DFT results

DFT-PBE run on Sr3ZrTi2O9 (P4/mmm, #123), +1.6% biaxial strain in the (001) plane finished: cell volume per atom = 13.4 Å³/atom
PET-OMat-S (machine-learned potential) run on AgCuSn (I4mm, #107), at 8 GPa finished: cell volume per atom = 16.7 Å³/atom
PET-OMAD-S (machine-learned potential) run on Cd6ZnS7 (Cm) finished: cell volume per atom = 23.9 Å³/atom
DFT-PBE run on zinc-blende GaBi finished: cell volume per atom = 33.6 Å³/atom